DFT results

crystal	symmetry	case	theory	remark	base-10 logarithm of the solid solubility of nitrogen at 100 °C in atoms per matrix atom	base-10 logarithm of the solid solubility of nitrogen at 400 °C in atoms per matrix atom	base-10 logarithm of the solid solubility of nitrogen at 800 °C in atoms per matrix atom
Ta	Im-3m	interstitial N, under 1 bar of N2, if no compound forms	PBEsol on rescaled r2SCAN geometries	the same calculation in r2SCAN missed its lab check on heats of solution; beyond the dilute limit, so only a formal value	33.2	16.6	9.0
Ta2C	#164	N_i, under 1 bar of N2, if no compound forms	r2SCAN+rVV10 on rescaled r2SCAN geometries	not checked against measurements; beyond the dilute limit, so only a formal value	12.9	4.9	1.2
NiSi2	Fm-3m	interstitial N, under 1 bar of N2, if no compound forms	r2SCAN+rVV10 on rescaled r2SCAN geometries	not checked against measurements	-23.5	-14.6	-10.4
VSi2	#180	N_i, under 1 bar each of NH3 and H2, if no compound forms	r2SCAN+rVV10 on rescaled r2SCAN geometries	not checked against measurements	-30.7	-16.6	-9.9